{"formula": "Cr2MnRu", "sg": "No. 99", "xc": "r²SCAN", "nearest neighbours (Cr–Ru) [Å]": 2.57, "nearest neighbours (Cr–Mn) [Å]": 2.59}
{"formula": "Ca2Pt4Al3Sn", "sg": "No. 115", "xc": "r²SCAN", "nearest neighbours (Pt–Al) [Å]": 2.44, "nearest neighbours (Pt–Sn) [Å]": 2.63, "nearest neighbours (Ca–Pt) [Å]": 3.28}